hexagonal Ga2TeSe (P-6m2, No. 187) by PBE+D3(BJ) → Voigt–Reuss–Hill shear modulus 17.58 GPa, Young's modulus (Voigt–Reuss–Hill average) 43.85 GPa, C11 80.16 GPa, C12 21.32 GPa, C13 12.07 GPa, C33 33.91 GPa
trigonal AlNbC2 (P3m1, No. 156) by PET-OMat-S (machine-learned potential) → Voigt–Reuss–Hill shear modulus 35.81 GPa, Young's modulus (Voigt–Reuss–Hill average) 100.1 GPa, C11 206.0 GPa, C12 171.0 GPa, C13 118.8 GPa, C33 240.5 GPa